Computed values

crystal; space group; system; functional; remark; substitution energy E_sub [eV]
MnIn2S2Se2; Cm; Fe-for-Mn substitution (Fe_Mn), 1 out of 4; PBEsol; -; 0.65
Ca8Sb5Te; I-4; Pb-for-Sb substitution (Pb_Sb) (site 1 of 2), 1 out of 10; BEEF-vdW; doubtful: it includes the strain energy of another functional's geometry; 1.51